Simulation summary

clean GaAs(110) slab, surface Ga atom (bonded to 2 As, and to O of the adsorbate; 0.5 Å below the adsorbate-free surface's top heavy atom) beside reacted H2O2 (split into H2O (on Ga) and O (on As and Ga)), areal coverage of 0.74 per square nanometer | PBEsol ΔSCF on r²SCAN+rVV10 geometries (remark: its lab check passed, but had no case like this; its calibration, in a metal, may not carry over; other products may be lower) | Ga 2p3/2 core-level binding energy (CLBE, from the surface's pre-adsorption vacuum level, aligned to one measured peak): 1122.10 eV